Q: What does HSE06 give for Hf-site Ge near the a-HfO2/a-SiO2 interface (0.1 Å deep in the a-HfO2 layer measured from interface 2, bonded to 7 O) (remark: one site in one model; a metastable level; this method missed its lab check; includes rebonding)?
A: The charge transition level above the a-HfO2 VBM for 0 → -1, at the fixed geometry of the initial charge state is 5.81 eV, the E_relax after vertical transition (0 → -1) is 2.21 eV, the charge transition level above the a-HfO2 VBM for -1 → 0, at the fixed geometry of the initial charge state is 1.39 eV, the E_relax after vertical transition (-1 → 0) is 2.21 eV and the configuration-coordinate difference ΔQ between the 0 and -1 charge states is 6.5 amu^½ Å.